Simulation summary

Y3Zn9Al2 (Immm, No. 71) | r2SCAN meta-GGA | field gradient Vzz (Al) -1.55 ×10²¹ V/m² | field gradient's asymmetry (Al) 0.47 | quadrupole coupling size (Al) 5.49 MHz | highest NQR line (Al) 1.58 MHz